First-principles data

| crystal | symmetry | theory | DOS within ~0.4 eV of EF [states/eV per atom] |
|---|---|---|---|
| Sn2Si5 | P1 | LDA | 0.091 |